DFT results

dissociation of adsorbed cyclo[CCH2CH2CH(O)CHCH2CH2CH] into cyclo[CCH(O)CH2CH2CCHCH2CH2]* and H* on Ru(0001) by harmonic transition-state theory on r²SCAN+rVV10//rev-vdW-DF2 (remark: the same calculation in rev-vdW-DF2 missed its lab check on barriers) => log10(kf/s⁻¹) at 200 °C 11.3, log10(kf/s⁻¹) at 300 °C 11.6, log10(kf/s⁻¹) at 400 °C 11.9, log10 of the site-normalized backward rate constant in s⁻¹ at unit coverages, 300 °C 9.3
surface reaction MoOF4(ads) + BH2(ads) → MoOF3(ads) + BH2F(ads) on Mo(110) by harmonic transition-state theory on rev-vdW-DF2 (remark: this method missed its lab check on barriers) => log₁₀(k1/s⁻¹), forward step, per site with θ = 1 for each adsorbed reactant, T = 200 °C 3.2, log₁₀(k1/s⁻¹), forward step, per site with θ = 1 for each adsorbed reactant, T = 300 °C 4.9, log₁₀(k1/s⁻¹), forward step, per site with θ = 1 for each adsorbed reactant, T = 400 °C 6.1, log10 of the site-normalized backward rate constant in s⁻¹ at unit coverages, 300 °C 2.3